Task: estimate the r²SCAN result for TaRuRhPd (Pmmm).
Answer: mean Bader basin volume (Ta) 12.4 Å³, mean Bader basin volume (Ru) 15.5 Å³, mean Bader basin volume (Rh) 15.5 Å³ and mean Bader basin volume (Pd) 15.2 Å³

Task: estimate the r2SCAN+rVV10 result for Na2SnCl6 (P21/c).
Answer: mean Bader basin volume (Na) 9.6 Å³, mean Bader basin volume (Sn) 12.3 Å³ and mean Bader basin volume (Cl) 30.9 Å³

Task: estimate the r2SCAN+rVV10 result for SrSn2Te3 (Pmc21).
Answer: mean Bader basin volume (Sr) 20.4 Å³, mean Bader basin volume (Sn) 26.9 Å³ and mean Bader basin volume (Te) 42.3 Å³

Task: estimate the r2SCAN+rVV10 result for triclinic C12H8O3S (P-1).
Answer: mean Bader basin volume (C) 10.3 Å³, mean Bader basin volume (H) 6.3 Å³, mean Bader basin volume (O) 17.3 Å³ and mean Bader basin volume (S) 6.6 Å³

Task: estimate the r²SCAN result for MgPtGe2 (Cmcm).
Answer: mean Bader basin volume (Mg) 6.4 Å³, mean Bader basin volume (Pt) 25.5 Å³ and mean Bader basin volume (Ge) 19.0 Å³

Task: estimate the r²SCAN result for trigonal La6InGe2S14 (P3).
Answer: mean Bader basin volume (La) 20.9 Å³, mean Bader basin volume (In) 15.0 Å³, mean Bader basin volume (Ge) 13.2 Å³ and mean Bader basin volume (S) 27.7 Å³

Q: What does r²SCAN give for tetragonal TiV5W4 (P4/mmm)?
A: The mean Bader basin volume (Ti) is 12.6 Å³, the mean Bader basin volume (V) is 11.4 Å³ and the mean Bader basin volume (W) is 19.2 Å³.

Task: estimate the r²SCAN result for orthorhombic V2Pd8Cu (Immm).
Answer: mean Bader basin volume (V) 9.5 Å³, mean Bader basin volume (Pd) 16.5 Å³ and mean Bader basin volume (Cu) 11.4 Å³